DFT results

We ran DFT (PBEsol) on a (110)-oriented surface of Sn3Se4 in C2/m (7.6 Å film) and found that its ionization energy is 4.92 eV.
When a neutral Cu interstitial (Cu_i) in Si11C in P-4m2 (48-atom cell, Si-rich) is calculated with DFT (PBEsol), the defect formation energy is 1.29 eV.
We ran HSE06 hybrid DFT on CoPd3Ni4 in I4/mmm and found that its calculated Eg is 0.00 eV.
When InGa2AlSe6 in C2/c is calculated with HSE06 hybrid DFT, the calculated Eg is 1.07 eV.
We ran r2SCAN meta-GGA on substitutional Zr on the Y site (Zr_Y) in YIr2Si2 in Cmme (1 in 6) and found that its unit-cell parameter a is 5.803 Å, its unit-cell edge length b is 5.804 Å, its cell parameter along the c axis is 9.783 Å, its mean distance between the dopant and its 16 nearest neighbours is 3.145 Å and its per-atom volume change ΔV/V0 is -0.849 %.
We ran r2SCAN+SOC on a neutral vacancy on the Pd sublattice (V_Pd) (6-fold site) in Sr3Pd8Au in C2/m (36-atom cell) and found that its near-Fermi-level density of states (DOS, window half-width ≈ 0.4 eV) is 0.554 states/eV per atom.
We ran r2SCAN meta-GGA on the (101) surface of Co2ZnAl3 in P4/mmm (10.9 Å film) and found that its near-Fermi-level density of states (DOS, window half-width ≈ 0.2 eV) is 0.321 states/eV per atom, its spin polarisation of the electronic states near the Fermi level is 25.79 % and its largest atomic spin magnetic moment is 1.351 Bohr magnetons.
When a (11-20)-oriented surface of Ni2SnSb in P-6m2 (3.9 Å film) is calculated with r2SCAN meta-GGA (remark: doubtful), the near-Fermi-level density of states (DOS, window half-width ≈ 0.2 eV) is 0.448 states/eV per atom.
We ran DFT (PBEsol) on a (110)-oriented surface of CoV in Pm-3m (12.1 Å film) and found that its near-Fermi-level density of states (DOS, window half-width ≈ 0.2 eV) is 1.117 states/eV per atom, its spin polarisation of the electronic states near the Fermi level is 53.06 % and its largest atomic spin magnetic moment is 1.227 Bohr magnetons.
When substitutional Lu on the Ta site (Lu_Ta) in Ta2Si in I4/mcm (1 in 16) is calculated with SOGGA11, the energy of substitution is 0.64 eV.
We ran PET-OMat-S (machine-learned potential) on ZrIrCuAl in F-43m and found that its bulk modulus B0 is 159 GPa.
We ran DFT (PBEsol) on substitutional Al on the Ge site (Al_Ge) in Ba2GeP2 in P21/c (1 in 8) (remark: doubtful) and found that its calculated maximum gap around the Fermi energy is 0.327 eV.